Within DFT (PBEsol), rutile (TiO₂) (+1.8% shear strain between [110] and [001]) is found to have a mean electronic dielectric constant ε∞ of 7.886 and an orientationally averaged refractive index in the long-wavelength limit of 2.808. As measured, unstrained TiO2 (rutile, P42/mnm) has an electronic permittivity of 7.37 (weighted mean over directions) and a refractive index of 2.71 (pigment).
Li₂PbSe₃ (space group Imm2) was studied in DFT (PBEsol) (remark: doubtful), where its mean electronic dielectric constant ε∞ equals 8.950 and its orientationally averaged refractive index in the long-wavelength limit equals 2.992.
LiAgAl₂Te₄ (space group I-42m) was studied in DFT (PBEsol) (remark: doubtful), where its mean electronic dielectric constant ε∞ equals 7.518 and its orientationally averaged refractive index in the long-wavelength limit equals 2.742.
Within AK13, GaSc₄N₅ (space group I4/m) is found to have a mean electronic dielectric constant ε∞ of 8.966 and an orientationally averaged refractive index in the long-wavelength limit of 2.994.
In₂Ga₂Se₃S (space group Pm) was studied in DFT (r2SCAN) (remark: doubtful), where its mean electronic dielectric constant ε∞ equals 7.304 and its orientationally averaged refractive index in the long-wavelength limit equals 2.703.
Within DFT (PBEsol), Cs₄AuCuAs₂ (space group C2/m) (at 8 GPa) (remark: doubtful) is found to have a mean electronic dielectric constant ε∞ of 10.79 and an orientationally averaged refractive index in the long-wavelength limit of 3.285.
Within DFT (PBEsol), Na₂MgZnB₂N₄ (space group C222) is found to have a mean electronic dielectric constant ε∞ of 3.464 and an orientationally averaged refractive index in the long-wavelength limit of 1.861.
Li₂YScSe₃S (space group Pm) was studied in DFT (r2SCAN), where its mean electronic dielectric constant ε∞ equals 6.345 and its orientationally averaged refractive index in the long-wavelength limit equals 2.519.